DFT results

Within SOGGA, PuS in P63/mmc (started as NiAs type) is found to have a net magnetization of 2.8 μ_B/atom.
MnRu₂Ga in #166 ((101̄0) plane strained biaxially by +0.75%) was studied in hybrid DFT (HSE06), where its net magnetization equals 0.0 μ_B/atom.